Calculated properties

compound	space group	method	shear modulus [GPa]	Young's modulus [GPa]	Poisson ratio	density [g/cm³]	hydrostatic bulk modulus [GPa]	universal anisotropy index	experiment
BiIrS	Pca21	DFT-r2SCAN	82.6	207	0.25	12.1	139	0.16	BiIrS (pyrite type, P213): density = 12.41 g/cm³ (298 K, ordered, X-ray density)
La4Au2O9	Pbcn	DFT-r2SCAN	46.2	122	0.32	7.79	114	0.11	-